DFT results

When a free-standing (112) film of 8 cation layers cut from tetragonal (P42/nmc) Hf0.5Zr0.5O2 (indexed on a 3.6 × 3.6 × 5.2 Å cell, Hf and Zr in alternate planes, with 1 H2O taken up on each face per 37 Å² cell) is calculated with r2SCAN+rVV10 (remark: not checked against measurements; it may have no barrier to the lower form; sensitive to the arrangement of H; only metastable), the CN_eff (cation layer 7 from the higher-E_vac side) is 6.1 and the CN_eff (cation layer 8 from the higher-E_vac side) is 5.6.